Calculated properties

We ran r²SCAN on Ir2PtTi3 [No. 123] and found that its E_form is -0.9 eV per atom.

When Cl4Li2V [No. 65] is calculated with r2SCAN+U shifted to the HSE06 gap, the refractive index at 589 nm for light polarized along a is 1.76, the refractive index along the b axis at 589 nm is 1.77 and the c-axis refractive index at 589 nm is 1.79.

We ran r²SCAN on AlCrFe2 [No. 123] and found that its iron electric field gradient (Vzz) is -0.40 ×10²¹ V/m², its electric field gradient asymmetry η at the iron nucleus is 0.00, its chromium electric field gradient (Vzz) is 1.94 ×10²¹ V/m², its electric field gradient asymmetry η at the chromium nucleus is 0.00, its Cr NQCC (absolute value) is 7.04 MHz and its max. NQR freq. (Cr) is 3.52 MHz.

We ran r²SCAN on NpO6Sr2Y [No. 14] and found that its size of the spin moment per neptunium atom with spin-orbit interaction included is 1.68 Bohr magnetons.